| Formula | Space group | Functional | Result |
|---|---|---|---|
| MgV4O10 | P-1 | r²SCAN+U and HSE06 | highest polar longitudinal frequency 1006 cm-1 |
| U2RhC2 | I4/mmm, #139 | r2SCAN | rms displacement at 298 K (U, c) 0.062 Å; rms displacement at 298 K (U, perpendicular to c) 0.066 Å; rms displacement at 298 K (Rh, c) 0.066 Å; rms displacement at 298 K (Rh, perpendicular to c) 0.099 Å; rms displacement at 298 K (C, c) 0.074 Å; rms displacement at 298 K (C, perpendicular to c) 0.089 Å |
| Y2Zn17 | R-3m | r2SCAN | resistivity at 300 K (a) 17 μΩ cm; resistivity at 300 K (c) 15 μΩ cm |
| WMo3Se2S6 | P3m1 | r²SCAN+rVV10 and r²SCAN | strongest infrared line 294 cm-1; strongest infrared line's intensity 98.7 km/mol; total infrared intensity 200 km/mol; highest polar longitudinal frequency 468 cm-1 |